DFT results

According to HSE06 on r²SCAN+rVV10 geometries, an unsupported 7-cation-layer ZrO2 (110) slab cleaved from the tetragonal P42/nmc phase (indexing cell: 3.6 × 3.6 × 5.2 Å, adsorbates: none) (remark: this method missed its lab check; it may have no barrier to the lower form; only metastable; the k-mesh can miss a band edge) has an ionisation potential from the bulk valence band maximum averaged over the two faces of 8.86 eV.